compound & symmetry & case & functional & remark & result & observed \\
\hline
Ac2(CN2)S2 & C2/m & at 300 K & r²SCAN & - & frequency below which heat is carried (50%) 46 cm-1; frequency below which heat is carried (90%) 97 cm-1 & - \\
Cs2Ni3S4 & P63/mmc & at 300 K & r2SCAN+rVV10 & - & lattice thermal conductivity (a) 4.4 W/(m K); lattice thermal conductivity (b) 4.4 W/(m K); lattice thermal conductivity (c) 0.77 W/(m K) & - \\
Pb5S2I6 & C2/m & - & r2SCAN+rVV10 & without LO-TO splitting & top optical phonon 286 cm⁻¹ & - \\
V2O5 & Pbam & - & HSE06 & - & electronic permittivity 4.85; refractive index 2.20; birefringence 0.598; reflectance below the gap 0.141; electronic polarisability 12.8 Å³ per formula unit & V2O5 (Pmmn): electronic permittivity 4, refractive index 2.42 \\